{"compound": "NiRu", "space_group": "R-3m", "method": "GGA-PBE", "average volume per atom [Å3/atom]": 12.5}
{"compound": "W2CuNiAl8", "space_group": "P4/mmm", "method": "SevenNet-l3i5 (machine-learned potential)", "average volume per atom [Å3/atom]": 17.7}